{"formula": "Y2Zn3Si", "sg": "P6/mmm", "xc": "r2SCAN+rVV10", "spin polarisation of the current, negative for the minority spin [%]": 0.0, "root-mean-square Fermi velocity [10⁵ m/s]": 5.20, "lowest plasma frequency of any direction [eV]": 3.68, "resistivity times mean free path [10⁻¹⁶ Ω m²]": 14.9, "resistivity times mean free path, along the best axis [10⁻¹⁶ Ω m²]": 9.3, "resistivity times mean free path, along the worst axis [10⁻¹⁶ Ω m²]": 21.4}
{"formula": "CaCdIn4Sn2", "sg": "P4/mmm, No. 123", "xc": "r²SCAN", "net magnetic moment [μB per atom]": 0.00}
{"formula": "Ba3In2O5F2", "sg": "I4/mmm, No. 139", "xc": "HSE", "volume [Å³ per atom]": 16.7}
{"formula": "Ba2PtTiO6", "sg": "Fm-3m, No. 225", "xc": "r²SCAN", "static dielectric constant": 42.1}